Calculated properties

[DFT-r2SCAN] CdK₂Cs₂AsP (R3m): electron effective mass m* = 0.30 m0
[GAM] RaPbTeO6 (P312): electron effective mass m* = 0.39 m0
[DFT-HSE06] FeGeOSe (Pca2₁) (remark: not the ground state; doubtful): electron effective mass m* = 1.79 m0
[WC] PtSiS (Pca2₁): electron effective mass m* = 0.28 m0
[DFT-PBEsol] ZnCa₅O₆ (C2/m): electron effective mass m* = 0.40 m0
[DFT-r2SCAN] antiperovskite Sr₃GeO (Pnma): electron effective mass m* = 0.19 m0
[DFT-r2SCAN] YGaN2 (P3m1): electron effective mass m* = 0.15 m0
[rVV10] Ca2PbI6 (P-31m), sheet, 3 layers: electron effective mass m* = 0.69 m0
[DFT-HSE06] AlCuSSe (Cc): electron effective mass m* = 0.20 m0
[DFT-PBEsol] Ta2NbVO10 (Pm): electron effective mass m* = 1.06 m0
[rVV10] GaInSSe (P3m1) (remark: doubtful: the gap is so narrow that the bands may be inverted): electron effective mass m* = 0.18 m0
[DFT-r2SCAN] K2MgH3F (Immm): electron effective mass m* = 0.54 m0
[HISS] YPSe₄ (P1̄), two-dimensional crystal, 2 monolayers (remark: doubtful: the result may have an error that comes from the set-up or the analysis): electron effective mass m* = 1.22 m0
[HISS] W3MoS4Te4 (Cm): electron effective mass m* = 0.81 m0
[r²SCAN+rVV10] Ga₂In₃PAs₄ (Cm): electron effective mass m* = 0.03 m0
[DFT-r2SCAN] WCa₂O₅ (C2): electron effective mass m* = 2.80 m0
[DFT-r2SCAN] cubic perovskite CaRbH₃: electron effective mass m* = 0.51 m0
[DFT (LDA)] Mg₂KCsSb₂ (P4mm): electron effective mass m* = 0.12 m0
[GLLB-SC] PtHfS₃Se (Pm), two-dimensional crystal, 2 monolayers: electron effective mass m* = 0.40 m0
[rMGGAC] Ta₂NaKO₆ (P4/mmm): electron effective mass m* = 0.42 m0
[DFT-r2SCAN] CrLaCl₅F (I4mm) (remark: doubtful): electron effective mass m* = 1.04 m0
[DFT-r2SCAN] CrLiKO₄ (I4̄): electron effective mass m* = 4.49 m0
[HISS] ordered WS₁.₅Te₀.₅ (C2/m), two-dimensional crystal, 1-layer slab: electron effective mass m* = 0.37 m0
[DFT-r2SCAN] ordered Ru₂Si₂.₂₅Ge₀.₇₅ (C2) (remark: doubtful: the cells may differ in a second way, such as a distortion that only some of them made, so their differences needn't come from the stated change): electron effective mass m* = 1.85 m0
[BEEF-vdW] Cu₃Na₂FrP₂ (R3̄m): electron effective mass m* = 0.23 m0
[DFT-r2SCAN] SnTiO₄ (I4₁md): electron effective mass m* = 1.05 m0
[DFT (LDA)] AlInSc₂N₄ (P4/mmm): electron effective mass m* = 0.26 m0
[HISS] WSTe (Imm2), two-dimensional crystal, 1-layer slab: electron effective mass m* = 0.35 m0
[DFT-r2SCAN] AgNa₂PO₄ (I4̄2m): electron effective mass m* = 0.47 m0
[optB88-vdW] TiSi₃C₄ (Cm) (remark: doubtful): electron effective mass m* = 0.71 m0
[BEEF-vdW] TaMgCaN₃ (P2₁/m): electron effective mass m* = 0.53 m0
[DFT-PBEsol] BeZnGe2N4 (Ama2): electron effective mass m* = 0.22 m0